Calculated properties

- C15 ZrMo2: PBEsol density of states within about 0.4 eV of the Fermi energy 0.624 states/eV per atom
- monoclinic RhIr2Te6(110) slab (space group C2/m), 7.9 Å thick film: r2SCAN average distance from each atom to its closest neighbor 2.565 Å, height difference between the highest and lowest nuclei in the film 7.387 Å, shortest interatomic distance 2.489 Å
- monoclinic Fe5Pd7(100) slab (space group C2/m), 6.6 Å thick film: r2SCAN density of states within about 0.2 eV of the Fermi energy 0.804 states/eV per atom, degree of spin polarisation around EF -63.88 %, largest local magnetic moment (spin contribution) 3.477 μB
- tetragonal Ti3Rh4Ni (space group P4/mmm): OFR2 (remark: doubtful: the average over energy may be far from the value at the Fermi level itself, and can even change the other way) density of states within about 0.4 eV of the Fermi energy 0.899 states/eV per atom